amorphous Al2O3 with 7.2 OH per nm², reaction [C11H19O2]* + Mo(CO)6 → [C11H19O2]Mo(CO)5* + CO at a full inhibitor layer of 2,2,6,6-tetramethyl-3,5-heptanedione (enol) (bound by Hthd + OH* → C11H19O2* + H2O; 1.8 per nm²), less one molecule per cell,, 1.11 nm² cell | ωB97M-V//r2SCAN+rVV10 (remark: not checked against measurements; one patch of a glass that a learned potential made; the slab has a lower form) | transition-state level, with the zero of energy at the separated reactants 1.11 eV | ETS − EIS, with the adsorbed state as initial state (IS) 1.91 eV | adsorbed-product state energy with respect to the isolated reactants 0.49 eV | ΔEr for non-interacting reactants going to non-interacting products 0.71 eV
NiSi2/Cl/NiSi2 stack (fluorite (111) leads, both Si-terminated, 8 Cl atoms/nm²), bottom-to-top order, close-packed directions parallel, both leads aligned | DFT-r2SCAN (remark: an idealized interface) | net areal charge of the Cl from Bader (QTAIM) partitioning -6.1 e/nm²